Calculated properties

| Formula | Space group | Method | Remark | Average high-frequency dielectric constant | Average κL at 300 K [W m-1 K-1] | κL (⊥ c, 300 K) [W m-1 K-1] | c-axis lattice thermal conductivity at 300 K [W m-1 K-1] | Orientation-averaged phonon thermal conductivity at 300 K for isotopically pure material [W m-1 K-1] | n∞ (orientational average) |
|---|---|---|---|---|---|---|---|---|---|
| SnCdO₃ | R3c | PBEsol | doubtful | 5.306 | 7.101 | 7.247 | 6.809 | 7.166 | 2.303 |